Computed values

## BaTa2As2O11 (R-3m)
r²SCAN+D3(BJ) results
remark: doubtful
hole mass (harmonic mean over directions): 1.567 m_e

## GaAlAsSb (P3m1)
DFT-PBEsol results
remark: doubtful: the gap is so narrow that the bands may be inverted
hole mass (harmonic mean over directions): 0.127 m_e

## CsCdP (P6_3/mmc)
vdW-DF3-opt1 results
remark: doubtful: the gap is so narrow that the bands may be inverted
hole mass (harmonic mean over directions): 0.066 m_e

## In5Al3P8 (R3m)
DFT-PBEsol results
hole mass (harmonic mean over directions): 0.255 m_e
shear modulus (Hill average): 36.20 GPa
Young's modulus (Hill average): 93.26 GPa
elastic constant C11: 128.3 GPa
elastic constant C12: 49.02 GPa

## MgCdZnO3 (Cm)
DFT-r2SCAN results
remark: doubtful
hole mass (harmonic mean over directions): 0.722 m_e

## Cd3HgS2Se2 (R3m)
TASK results
hole mass (harmonic mean over directions): 0.316 m_e

## Sr3SeTe2 (P-3m1)
DFT-r2SCAN results
hole mass (harmonic mean over directions): 0.425 m_e
shear modulus (Hill average): 24.48 GPa
Young's modulus (Hill average): 60.40 GPa
elastic constant C11: 68.18 GPa
elastic constant C12: 19.48 GPa

## AgMg2GaTe4 (I-42m)
optPBE-vdW results
hole mass (harmonic mean over directions): 0.307 m_e

## Mg2YNbO6 (R3)
DFT-PBEsol results
remark: doubtful
hole mass (harmonic mean over directions): 3.596 m_e

## SrB2Te4 (Cccm)
mBJ results
remark: doubtful
hole mass (harmonic mean over directions): 0.507 m_e

## LiNbS3 (R3c)
DFT-r2SCAN results
hole mass (harmonic mean over directions): 0.823 m_e

## Cs2NaTaTe4 (I-42m)
DFT-PBEsol results
hole mass (harmonic mean over directions): 0.746 m_e
shear modulus (Hill average): 4.95 GPa
Young's modulus (Hill average): 13.21 GPa
elastic constant C11: 29.75 GPa
elastic constant C12: 6.44 GPa
elastic constant C13: 4.80 GPa

## AgBSe2 (I-42d)
DFT-r2SCAN results
remark: doubtful
hole mass (harmonic mean over directions): 0.380 m_e

## Al3As3Si3SeS2 (P31m)
rVV10 results
hole mass (harmonic mean over directions): 0.353 m_e
shear modulus (Hill average): 19.82 GPa
Young's modulus (Hill average): 49.91 GPa
highest zone-centre vibration of the computed cell: 481.9 cm⁻¹
energy of mixing from AlAsSiS and AlAsSiSe in the P3m1 structure: -1.749 meV/atom
Poisson's ratio (Hill average): 0.259

## KBaSb (F-43m)
TASK results
remark: doubtful
hole mass (harmonic mean over directions): 1.385 m_e

## NaGeP (P6_3mc)
DFT-r2SCAN results
hole mass (harmonic mean over directions): 0.437 m_e